DFT results

Na3HgF6 (R3), In substituting for Hg, 1 in 4 / r2SCAN / lattice constant a: 5.713 Å / lattice constant c: 15.02 Å / mean distance from the doped site to its 6 nearest neighbours: 2.089 Å / change in volume per atom: -0.795 %